We ran r2SCAN with the RPA's correction on a neutral C vacancy in Hf4C3N (Pm-3m) and found that its energy of a vacancy of C with the RPA's correction is 1.67 eV.